{"compound": "gaseous Pd(O2CH)", "system": "name: (formato)palladium", "method": "ωB97X-D3(BJ)", "palladium–oxygen distance (centre to ligand) [Å]": 2.181, "angle between two Pd–O bonds [°]": 61}